With rev-vdW-DF2, we obtain for the fragmentation of surface-bound Ti(CH<sub>3</sub>)Cl<sub>2</sub> into surface-bound TiCl<sub>2</sub> and CH<sub>3</sub> on the Si-terminated (021) plane of C49-type TiSi<sub>2</sub> (a shortest, b longest) a Ti-C bond length in the transition state (breaking bond) of 3.02 Å, an abs(ν<sub>imag</sub>) at the TS, rigid slab of 28 cm^-1, a net QTAIM charge on the adsorbate in the transition state of -0.37 e and a ΔE<sub>ZPE</sub>‡ for the forward reaction of -0.03 eV. Calculations on O absorbed interstitially just under the (111) surface of Cu (2.0 O atoms/nm², most stable site up to 2.15 Å deep) with rev-vdW-DF2 (remark: this method missed its lab check on pure metals) yield an absorption energy (O referenced to gas-phase H<sub>2</sub>O − H<sub>2</sub>, negative = exothermic) of 2.06 eV and an energy relative to the O adatom of 1.39 eV. Calculations on coherently strained Au on Ag(100) with rev-vdW-DF2 (remark: the same calculation in r2SCAN+rVV10 missed its lab check on wetting) yield a per-atom energy of deposited monolayer 1 relative to the unstrained bulk metal (negative if the film wets the substrate) of -0.09 eV, a film growth energy per atom for monolayer 2, referenced to the relaxed bulk metal of 0.05 eV, a film growth energy per atom for monolayer 3, referenced to the relaxed bulk metal of 0.02 eV, a difference in surface energy between the 1 ML-covered and clean substrate, film atoms referenced to the bulk metal of -0.17 J/m2, a per-atom atomization energy of the first adsorbed monolayer, to free atoms and the bare substrate of 3.46 eV and an energy of the substrate-capped first monolayer relative to the uncapped overlayer, per film atom of -0.01 eV. With rev-vdW-DF2, we obtain for AlI on Al/Sc-terminated Al<sub>3</sub>Sc(111) (remark: this method missed its lab check on binding energies) a harmonic-oscillator adsorption free energy at 10 Pa, 200 °C of -0.89 eV, a harmonic-oscillator adsorption free energy at 10 Pa, 300 °C of -0.64 eV and a harmonic-oscillator adsorption free energy at 10 Pa, 400 °C of -0.40 eV.